{"formula": "wurtzite aluminium nitride", "sg": "P6_3mc, no. 186", "case": "vacancy–Mg defect pair (VN–MgAl), charge +1, spin 1/2, about Cs symmetry, nucleus: Al with 4 N at 1.87 to 1.92 Å, 2.98 Å from the atom with the most spin, mean of 2 alike", "xc": "r2SCAN on HSE06 geometries", "²⁷Al nuclear quadrupole coupling constant (NQCC) [MHz]": -3.00, "Voronoi spin population of the atom [electrons]": 0.003}